First-principles data

Formula, Space group, Case, Functional, Result
tin ditelluride, P-3m1, (12-31) surface plane, vdW-DF3-opt2, workfunction 4.73 eV
Sc3SiN2, P63/mmc, (21-30) surface, DFT-r2SCAN, workfunction 2.39 eV
NiAs-type TiSb, P63/mmc, (20-23) surface, DFT-r2SCAN, surface energy per unit area 1.07 J/m2
ZnInAsTe, Pmm2, -, r²SCAN+rVV10, formation energy from the elements -0.41 eV per atom
Ag2MgSe4Si, I-42m, -, TASK, "excess of the minimum direct energy gap over Eg (DFT, TASK functional) 0.04 eV"
BaS3SrZn, Pnma, -, DFT-HSE06, magnetization M 0.00 Bohr magnetons per atom
NaO8P2Sb, R-3, -, r²SCAN+rVV10, theoretical minimum direct energy gap 4.07 eV
Hg4Te3Se, Pmn21, (010) surface, r²SCAN+rVV10, surface energy per unit area 0.23 J/m2